{"compound": "gas-phase reaction Ru(EtCp)Me(CO)2 + NH3 → RuMe(NH2)(CO)2 + EtCpH", "method": "transition-state theory on r2SCAN-D4//PBE0-D3(BJ)", "remark": "not checked against measurements; the saddle lies below the separated products; the barrier from the reactants' complex may be much higher", "log10 of the rate per molecule in s⁻¹ under 100 Pa of the co-reactant (200 °C)": -12.7, "log10 of the rate per molecule in s⁻¹ under 100 Pa of the co-reactant (300 °C)": -10.2, "log10 of the rate per molecule in s⁻¹ under 100 Pa of the co-reactant (400 °C)": -8.4}
{"compound": "gas-phase reaction CoF2 + SiH4 → CoHF + SiH3F", "method": "transition-state theory on ωB97M-V//PBE0-D3(BJ)", "remark": "not checked against measurements; oxidative addition wasn't searched", "log10 of the rate per molecule in s⁻¹ under 100 Pa of the co-reactant (200 °C)": 1.9, "log10 of the rate per molecule in s⁻¹ under 100 Pa of the co-reactant (300 °C)": 2.2, "log10 of the rate per molecule in s⁻¹ under 100 Pa of the co-reactant (400 °C)": 2.5}
{"compound": "gas-phase reaction WBr6 + H2O → WBr5(OH) + HBr", "method": "transition-state theory on PBE0-D3(BJ)", "remark": "not checked against measurements; the barrier from the reactants' complex may be much higher", "log10 of the rate per molecule in s⁻¹ under 100 Pa of the co-reactant (200 °C)": -5.4, "log10 of the rate per molecule in s⁻¹ under 100 Pa of the co-reactant (300 °C)": -3.9, "log10 of the rate per molecule in s⁻¹ under 100 Pa of the co-reactant (400 °C)": -2.8}
{"compound": "gas-phase reaction SiMe(NMe2)3 + NH3 → Si(NH2)(NMe2)3 + CH4", "method": "transition-state theory on ωB97M(2)//PBE0-D3(BJ)", "remark": "not checked against measurements; the barrier from the reactants' complex may be much higher", "log10 of the rate per molecule in s⁻¹ under 100 Pa of the co-reactant (200 °C)": -24.2, "log10 of the rate per molecule in s⁻¹ under 100 Pa of the co-reactant (300 °C)": -19.6, "log10 of the rate per molecule in s⁻¹ under 100 Pa of the co-reactant (400 °C)": -16.3}